DFT results

DFT-PBEsol predicts that Ag4SrPbO4 [C2] has a formation energy of -0.85 eV per atom.
PET-MAD-S 1.6 (machine-learned potential) gives Ca₃SiF₂ [Cmcm, #63] a bulk modulus of 46 GPa.